Computed values

Task: estimate the r²SCAN result for tetragonal Os1 Si3 Ta4 [I4/mcm].
Answer: upshift of the highest-wavenumber Raman line at 1% compressive linear strain 23.7 cm^-1